Calculated properties

When Mg on Si's site next to P on Si's site in β-Si3N4 (P63/m) (charge 0, spin 1/2, about C1 symmetry) is calculated with r2SCAN on HSE06 geometries, the net spin on all the Mg atoms is 0.00 electrons, the net spin on all the N atoms is 1.00 electrons, the net spin on all the P atoms is 0.00 electrons and the net spin on all the Si atoms is 0.00 electrons.

When the aqueous cleavage of the Sn-O bond of Sn(OH)3-OSn(OH)3 (a cluster model of SnO2) by HF2⁻ (no further explicit waters, etchant at 1 mol/L, a path on which the metal first binds the new group) is calculated with ωB97M-V/C-PCM//B3LYP-D4 (remark: this method missed its lab check; includes the metal's uptake of water; the metal may hold too few waters; with so few waters the separated reactants lie too high, so the etchant seems too reactive; forms with a further bridge, which can be much lower, were left out), the Gibbs energy of the third intermediate relative to the separated reactants (with the bond whole and a new group other than water on the metal, 25 °C) is -104.3 kJ/mol and the Gibbs energy of the fourth transition state relative to the separated reactants (Sn-O breaks, 25 °C) is -66.4 kJ/mol.

When Si-terminated HfSi(210) (lattice constants b < c < a) with adsorbed SiH3Br is calculated with rev-vdW-DF2 (remark: some starts fell apart, so it may be short-lived), the shortest bond from adsorbate Si to surface Hf is 2.65 Å, the shortest bond from adsorbate Si to surface Si is 2.75 Å, the shortest bond from adsorbate H to surface Hf is 1.96 Å, the shortest bond from adsorbate Br to surface Hf is 2.83 Å, the longest Si-H bond length within the adsorbate is 1.64 Å and the Si-Br bond length within the adsorbate is 2.58 Å.

When an In atom (bonded to 5 O; 2.91 Å from the defect) at an O vacancy holding one H (charge -1; as H on metal; the missing O was bonded to 3 In; nearest metals In at 1.7 Å, In at 1.8 Å, In at 2.2 Å, Zn at 3.1 Å and In at 3.2 Å) in amorphous form of InGaZnO4 is calculated with DFT-r2SCAN (remark: such values missed their lab check, which had only other elements; a learned potential made the glass; it may ionize in a larger cell; metals trap two of the electrons, and in HSE06 such forms are almost never as stable as charge +1), the quadrupole coupling C_Q of ¹¹⁵In is -227 MHz and the field-gradient asymmetry η is 0.82.

We ran DFT-r2SCAN on an O atom (bonded to 3 Ga; 3.76 Å from the defect) at interstitial H (charge -1; as H on metal; nearest metals In at 1.8 Å, In at 2.0 Å, Ga at 2.7 Å, Ga at 2.9 Å and Ga at 3.0 Å) in a-InGaO (In:Ga = 1:2) (remark: not checked against measurements; a learned potential made the glass; usually not the lowest form at this charge; without the cell's charged background, about 0.2 eV higher per unit of positive charge; with the core hole its sign may differ) and found that its initial-state O 1s binding-energy shift (relative to its element's mean in the defect-free film) is -0.12 eV and its initial-state O 1s binding-energy shift (relative to the same atom without the defect) is -0.05 eV.

When the Pt_{Zr} defect in m-zirconia (charge -3, spin 1/2, about C1 symmetry, nucleus: O with 3 Zr at 2.03 to 2.25 Å, 5.02 Å from the atom with the most spin) is calculated with DFT-HSE06 (remark: this charge is never the stable one), the isotropic ¹⁷O hyperfine coupling a is -2.21 MHz, the axial ¹⁷O hyperfine coupling b (A∥ = a + 2b) is -0.91 MHz, the quadrupole coupling eQVzz/h of ¹⁷O is -0.81 MHz, the field-gradient asymmetry η is 0.77, the net spin on the atom (in its Voronoi cell) is 0.006 electrons and the net p spin on the atom (in its PAW sphere) is 0.004 electrons.

We ran rev-vdW-DF2 on H2O adsorbed on Ru(10-15) precovered with 1.8 PhEt per nm² (1.69 nm² cell, PhEt: ethylbenzene) (remark: this method missed its lab check on clean surfaces) and found that its adsorption energy (negative if bound) is -0.60 eV.

When a surface O atom (bonded to Zn, and to In of the adsorbate; accepting an H bond from O; 0.6 Å above the adsorbate-free surface's top heavy atom) beside the adsorbed product of the step O-In(NMe2)2* + H2O → O-In(NMe2)(OH)* + HNMe2 (earlier: In(NMe2)3 monomer binds at O-H and loses NMe2 as HNMe2) on hydroxylated (0001) slab of wurtzite ZnO (bridging OH: 5.6 nm⁻²) (θ = 0.92 nm⁻²) is calculated with r2SCAN+rVV10 (remark: the slab has an unscreened polarization field; the product may have lower forms), the bond length O-Zn is 1.90 Å, the bond length O-In (to the adsorbate) is 1.98 Å and the hydrogen-bond length from H to its acceptor (accepted from O) is 1.86 Å.